Calculated properties

PrNiTeO$_6$ (space group Pna2$_1$, #33) was studied in DFT (r2SCAN), where its volume per atom equals 12.0 Å^3/atom. ScAlC (space group P4/nmm, #129) was studied in DFT (r2SCAN), where its bulk modulus K equals 123 GPa. Within r²SCAN+D3, AgCu2TaTe4 (space group P-42m) is found to have a computed energy band gap of 1.23 eV. Y$_2$Rh$_3$PtSi$_4$ (space group Ibam, #72) (compare: mixture) was studied in RPBE, where its volume calculated with the RPBE functional equals 16.91 Å^3/atom and its energy of formation E$_f$ at the RPBE level equals -1.080 eV atom⁻¹. Na$_4$EuSi$_2$S$_6$ (space group C2/m, #12) was studied in DFT (PBE), where its maximum local magnetic moment equals 6.80 μB, its volume magnetization μ$_{0M}$ equals 0.28 T and its FM stabilisation energy against the most favourable competing order equals 0.0 meV per magnetic atom. IrBe (space group P2$_1$3, #198) was studied in DFT (PBE), where its computed energy band gap equals 0.00 eV. Within DFT (r2SCAN), CdSnAs$_2$ (cadmium tin arsenide) (space group P$\bar{4}$m2, #115) is found to have a D$_{calc}$ of 5.58 g/cc, an energy relative to the most stable decomposition products of 24 meV per atom, a crystal binding energy relative to isolated atoms of 2.69 eV atom⁻¹ and a N(E$_F$) of 0.01 per eV per atom. In experiments on CdSnAs2 (chalcopyrite, I-42d), the density is 5.72 g/cm³. SrZrF$_6$ (strontium hexafluorozirconate) (space group Fm$\bar{3}$m, #225) was studied in DFT (PBE), where its magnetization M equals 0.00 Bohr magnetons per atom.